DFT results

CuNi7 (#225) | EAM (force field) (remark: without LO-TO splitting) | highest Γ-point phonon frequency: 320 cm^-1
Sc2CF2 (#164) | rVV10 (remark: doubtful) | directionally averaged hole effective mass (harmonic mean): 1.079 m_0
Pt2Ta (#63) | PBEsol | lowest ω_opt(Γ) (< 0 if imaginary): 61.28 cm^-1
Sr2PtZn (Amm2) | PBEsol | Poisson's ratio from the Hill-averaged bulk and shear moduli: 0.282 | longitudinal wave speed c_L in a polycrystal: 3.125 km s⁻¹ | polycrystalline transverse sound velocity: 1.721 km s⁻¹ | Debye temperature Θ_D from the average sound velocity: 189.1 K
Zn2Ge (#225) | HISS | volume per atom: 18 Å3/atom
hcp Ru (P63/mmc), +2% uniaxial strain along [1-100] | MS2 | electronic DOS in a window of about ±0.2 eV centered on the Fermi energy: 0.798 states/eV per atom | mean carrier speed at the Fermi energy: 6.462 10⁵ m/s
MoReB2 (#38) | r2SCAN (remark: without LO-TO splitting) | highest Γ-point phonon frequency: 716 cm^-1
NiLaO4 (#2), [001] axis strained uniaxially by +2% | PBEsol | lowest ω_opt(Γ) (< 0 if imaginary): 101.1 cm^-1
In4AuNi3 (#229) | PBEsol | Poisson's ratio from the Hill-averaged bulk and shear moduli: 0.379
ZnCsI3 (#36), at 1.5 gigapascals | PET-MAD-S 1.6 (machine-learned potential) | volume per atom: 39 Å3/atom
WVNbTi (#216) | MACE-MPA-0 (machine-learned potential) (remark: without LO-TO splitting) | highest Γ-point phonon frequency: 250 cm^-1
VRb2I3F (#71) | HSE06 | mass density: 4.260 g/cc | mean nearest-neighbour (NN) spacing: 2.898 Å | lattice parameter a: 4.264 Å | unit-cell parameter b: 5.942 Å | length of lattice vector c: 19.13 Å | average distance from the Rb site to its 7 nearest neighbors: 3.650 Å
GaInZn3Se6 (#160) | MACE-MPA-0 (machine-learned potential) | lowest ω_opt(Γ) (< 0 if imaginary): 12.00 cm^-1
TiMo3 (P4/mmm) | OFR2 | volume per atom: 15 Å3/atom
PbZnLa (#186) | LDA | electronic DOS in a window of about ±0.2 eV centered on the Fermi energy: 0.710 states/eV per atom
SnMnNa2Se4 (#82) | PBEsol+DMFT | highest long-lived on-site d-electron moment in the paramagnetic (PM) phase: 4.737 μ_B | largest instantaneous d-shell magnetic moment: 4.766 μ_B
Zn3CdS4 (#38), lattice fixed to that of MgZn3S4 | r2SCAN (remark: without LO-TO splitting) | highest Γ-point phonon frequency: 347 cm^-1
CuAu3 (#221), -2% biaxial strain parallel to (110) | r2SCAN | lowest ω_opt(Γ) (< 0 if imaginary): 70.52 cm^-1
AlTi3C (#221) | optB88-vdW | electronic DOS in a window of about ±0.2 eV centered on the Fermi energy: 0.618 states/eV per atom
YScCu2O2Te2 (P4mm) | PBEsol | formation energy per atom: -1.8 eV per atom
Bi2Se2Te (Immm) | rev-vdW-DF2 | total energy with respect to the R-3m structure: 82.69 meV atom⁻¹
AsCl2Br (#1), at 8 gigapascals | rVV10 (remark: without LO-TO splitting) | highest Γ-point phonon frequency: 321 cm^-1
half-Heusler AlLiSi | LDA (remark: doubtful: the gap is so narrow that the bands may be crossed or inverted) | calculated minimum direct band gap: 1.690 eV
Ru3PdAl4 (Pmmm) | PET-MAD-S 1.6 (machine-learned potential) | modulus of rigidity (Hill average): 111.8 GPa | Hill-averaged Young's modulus: 281.4 GPa | Poisson's ratio from the Hill-averaged bulk and shear moduli: 0.259 | longitudinal wave speed c_L in a polycrystal: 6.548 km s⁻¹ | polycrystalline transverse sound velocity: 3.735 km s⁻¹ | Debye temperature Θ_D from the average sound velocity: 520.2 K
InCuSiTe3Se (#1) | r2SCAN | CBM effective mass: 0.30 m_0
SnCu4In (#216) | PET-OMat-S (machine-learned potential) | modulus of rigidity (Hill average): 28.78 GPa | Hill-averaged Young's modulus: 77.98 GPa | elastic stiffness coefficient c11: 115.9 GPa | elastic stiffness coefficient c12: 76.21 GPa | elastic stiffness coefficient c44: 36.95 GPa | Poisson's ratio from the Hill-averaged bulk and shear moduli: 0.355
Hf2AlN (Immm) | SevenNet-l3i5 (machine-learned potential) | volume per atom: 16 Å3/atom
Al2GaAs2Sb (#119) | r2SCAN | volume per atom: 25 Å3/atom
GaIn2AlO6 (#187) | vdW-DF3-opt1 | CBM effective mass: 0.23 m_0
Al3Ni2W (#123) | PBEsol (remark: without LO-TO splitting) | highest Γ-point phonon frequency: 349 cm^-1
HfTiSe4 (P2/m), at 1 GPa | LDA | volume per atom: 21 Å3/atom
VLi3Se2Te2 (#35), lattice fixed to that of Li3NbSe2Te2 | r2SCAN | lowest ω_opt(Γ) (< 0 if imaginary): 37.09 cm^-1